DFT results

Task: estimate the PBEsol result for NdIrSi3 (I4mm).
Answer: a 4.184 Å, length of lattice vector c 9.805 Å, theoretical density 8.141 g/cm3, average nearest-neighbor distance 2.494 Å and separation of the closest pair of atoms 2.340 Å

Task: estimate the r²SCAN+D4 result for the (10-10) surface plane of AgMg₃Ca₂ (No. 194) (5.3 Å thick layer) (remark: doubtful: it includes the strain energy of another functional's geometry).
Answer: surface energy σ 0.7 J/m2

Task: estimate the vdW-DF2 result for the (010) surface plane of Pd₅Se (No. 12) (4.3 Å thick layer).
Answer: WF 5.3 eV

Task: estimate the LDA result for Cd4Zn3Te7 (Imm2).
Answer: calculated largest energy gap near the Fermi level 0.674 eV and calculated gap between the highest occupied and lowest unoccupied levels 0.674 eV

Task: estimate the HSE06 result for the Ga_Cd defect (site 1 of 3) in Zn₂HgCd₃S₆ (No. 156) (1/12 substitution).
Answer: calculated largest energy gap near the Fermi level 1.390 eV and calculated gap between the highest occupied and lowest unoccupied levels 0.000 eV

Task: estimate the PBEsol result for the (100) surface plane of Cu₃Pt₄W (No. 139) (3.9 Å thick layer).
Answer: WF 5.3 eV

Q: What does HSE06 give for a neutral Cu-on-As antisite (3-fold site) in Sr3Cu2Zn2As4 (P-3m1) (33-atom cell)?
A: The near-Fermi-level density of states (DOS, window half-width ≈ 0.4 eV) is 0.175 states/eV per atom.

Q: What does PBEsol give for the Mn_Ni defect in NiPd₃ (No. 139) (1/8 substitution)?
A: The near-Fermi-level density of states (DOS, window half-width ≈ 0.4 eV) is 1.489 states/eV per atom, the spin polarization near the Fermi level is -33.50 %, the net spin magnetization integrated over the cell is 15.76 Bohr magnetons and the largest local magnetic moment (spin contribution) is 3.785 Bohr magnetons.

Q: What does HISS+SOC give for the (001) surface plane of ReSeTe (No. 216) (15.3 Å thick layer) (remark: doubtful: it includes the strain energy of another functional's geometry)?
A: The surface energy σ is 0.7 J/m2.

Q: What does r²SCAN give for the Ba_Rb defect (site 2 of 2) in KRb₄H₅ (No. 166) (1/12 substitution) (remark: doubtful)?
A: The net spin magnetization integrated over the cell is 0.333 Bohr magnetons and the largest local magnetic moment (spin contribution) is 0.032 Bohr magnetons.

Q: What does WC give for the neutral Pᵢ defect in GaIn₅P₅As (No. 25) (24 atoms/cell)?
A: The calculated largest energy gap near the Fermi level is 0.474 eV and the calculated gap between the highest occupied and lowest unoccupied levels is 0.000 eV.

Task: estimate the HSE06 result for Ag₄SbSe₄ (No. 12) (remark: doubtful).
Answer: near-Fermi-level density of states (DOS, window half-width ≈ 0.2 eV) 0.213 states/eV per atom

Task: estimate the PET-OMAD-S (machine-learned potential) result for Mo₅Nb₄Ti (No. 123).
Answer: atomic volume 16 Å³ per atom

Q: What does PBEsol give for Ni₂Pt₂Ru₃IrSi₈ (No. 8)?
A: The near-Fermi-level density of states (DOS, window half-width ≈ 0.4 eV) is 0.424 states/eV per atom and the mixing enthalpy with respect to Amm2 Ir₂PtNiSi₄ and Amm2 Ru₂PtNiSi₄ is -5.858 meV atom⁻¹.

Q: What does mBEEF give for a film with its surfaces parallel to the (001) planes of InAgAu (~9 Å thick, outermost Au replaced by Sn) (remark: doubtful)?
A: The near-Fermi-level density of states (DOS, window half-width ≈ 0.2 eV) is 0.313 states/eV per atom.

Task: estimate the BEEF-vdW result for the neutral V_Pt defect (site 3 of 4) in Pt₉TiSc₂ (No. 123) (24 atoms/cell).
Answer: near-Fermi-level density of states (DOS, window half-width ≈ 0.4 eV) 0.547 states/eV per atom